According to DFT (PBEsol), Zr2N in P42/mnm, No. 136 has a calculated Eg of 0.00 eV.
According to PET-OMAD-S (machine-learned potential), AlCuAg2 in P4/mmm, No. 123 has a formation energy from the elements of -0.07 eV per atom.
At the PET-OMAD-S (machine-learned potential) level, RuMo2TiC2 in Imm2, No. 44 shows a volume of 11.9 Å3/atom.
According to PET-OMat-S (machine-learned potential), CrW2NbAsP in Pm, No. 6 ((2,2) superlattice) has a compression modulus of 172 GPa.
According to DFT (r2SCAN), LaPtGe in I41md has a formation energy from the elements of -1.22 eV per atom.
According to DFT (PBEsol), CoMnP4 in P2/m, No. 10 has an average distance between P and its 4 nearest neighbours of 2.243 angstrom.
At the WC level, FeMnC2O6 in R32, No. 155 ((2,2) superlattice) (remark: not the ground state; doubtful: the run may have ended in a false, metastable or unconverged electronic or spin state) shows a magnetic moment of 0.58 Bohr magnetons per atom.
At the PET-OMat-S+D3(BJ) (machine-learned potential) level, ordered InI0.5Br0.5 in Amm2, No. 38 ((1,1) superlattice) shows a ΘD (elastic) of 130.9 K.
According to DFT-LDA, InAlAg2Te4 in P2221, No. 17 ((2,2) superlattice) has a volume of 30.4 Å3/atom.
According to PBE+D3(BJ), a sheet of Sb2Se2Te (two layers, parallel, Se over Se) (remark: doubtful) has an E_vac − E_VBM of 4.57 eV.
According to DFT (PBEsol), NiCoSi2 in Pmm2, No. 25 has a calculated Eg of 0.00 eV.
According to PBE+D3(BJ), a sheet of InGaSeTe (two layers, turned 180°, Te over In) has a bilayer binding energy of 0.296 J/m^2.
At the DFT (r2SCAN) level, a sheet of InS shows an electron affinity χ of 4.41 eV.
At the DFT (PBE) level, Pb2HfZrO6 in P4mm (2 + 2 superlattice) (remark: doubtful: it includes the strain energy of another functional's geometry) shows a formation energy from the elements of -2.53 eV per atom.
According to DFT-LDA, a two-dimensional crystal of MoSTe (bilayer, 180° twist, S above a hollow site) (remark: doubtful: the gap is so narrow that the bands may be crossed or inverted) has a calculated min. direct gap of 0.551 eV.
At the DFT (PBE) level, a two-dimensional crystal of Sc2CdSe4 (bilayer, one layer rotated by 180°, Se directly above Sc) (remark: doubtful) shows an electron affinity χ of 4.11 eV.
At the PBE+D3(BJ) level, a two-dimensional crystal of MoSeTe (remark: doubtful) shows an electron affinity χ of 3.38 eV.
At the DFT (r2SCAN) level, LiRbS in P4/nmm, No. 129 shows an electron band mass of 0.35 m_0.
At the DFT-LDA level, PbSnCs2Cl6 in P4/mmm, No. 123 ((1,1) superlattice) shows an electron band mass of 0.18 m_0.
At the PW91 level, Sc2YLaO6 in P-6m2, No. 187 ((2,2) superlattice) (remark: doubtful: it includes the strain energy of another functional's geometry) shows a formation energy from the elements of -3.63 eV per atom.
At the hybrid DFT (HSE06) level, a sheet of C shows a calculated Eg of 0.00 eV.
At the DFT (PBE) level, NiFeHf in P-4m2, No. 115 ((2,2) superlattice) shows a density ρ of 11.63 g/cm3, a ⟨dNN⟩ of 2.581 angstrom, an a-axis lattice constant of 4.895 angstrom, a c lattice constant of 6.984 angstrom, an average distance between Ni and its 6 nearest neighbours of 2.461 angstrom and an average distance between Fe and its 6 nearest neighbours of 2.449 angstrom.
According to rSCAN, CoRhCrMn in P4/nmm, No. 129 ((1,1) superlattice) has a calculated Eg of 0.00 eV.
At the r2SCAN+rVV10 level, a two-dimensional crystal of SnS2 shows an E_vac − E_VBM of 7.07 eV.